Simulation summary

crystal	case	theory	remark	bulk-referenced electron affinity (average of the two surfaces) [eV]
antipolar Pbca HfO2 (100) slab in vacuum (6 cation layers)	indexed with a = 10.0 Å, b = 5.2 Å, c = 5.0 Å, coverage of 2 NH3 per 26 Å² on each surface	HSE06 on r²SCAN+rVV10 geometries	not checked against measurements; sensitive to the arrangement of H; the k-mesh can miss a band edge	0.01